Compound, Symmetry, Theory, Electronic density of states near the Fermi level (within about 0.2 eV) [states/eV per atom], Average Fermi velocity [10⁵ m/s]
VNi2Ga, Fm-3m, N12, 0.865, 2.261